First-principles data

rev-vdW-DF2 predicts that ScBN2 (P-6m2) has a density of states within about 0.4 eV of the Fermi energy of 0.280 states/eV per atom.

LDA gives WVSn2S8 (C2/m) a density of states within about 0.4 eV of the Fermi energy of 0.478 states/eV per atom.

r2SCAN gives Ru2AlO4 (Fd-3m) a density of states within about 0.4 eV of the Fermi energy of 0.411 states/eV per atom, a spin polarization around the Fermi energy of -67.63 % and a largest local magnetic moment (spin contribution) of 0.467 μ_B.

PBEsol predicts that ordered Hf0.25Zr0.75Si2 (#38) has a density of states within about 0.4 eV of the Fermi energy of 0.251 states/eV per atom.

PBEsol gives Sr4WFe3O12 (#123) a density of states within about 0.4 eV of the Fermi energy of 0.274 states/eV per atom, a spin polarization around the Fermi energy of -33.21 % and a largest local magnetic moment (spin contribution) of 3.311 μ_B.

r2SCAN gives ordered W0.5Mo0.5N (#164) (+3% biaxial strain in the (11-20) plane) a density of states within about 0.4 eV of the Fermi energy of 0.491 states/eV per atom and an average in-plane stress (tensile positive) of 20.99 GPa.

MS2 gives MgAl (#166) a density of states within about 0.4 eV of the Fermi energy of 0.412 states/eV per atom.

PBE predicts that Pd3As (#82) (-1% biaxial strain in the (001) plane) has a density of states within about 0.4 eV of the Fermi energy of 0.432 states/eV per atom.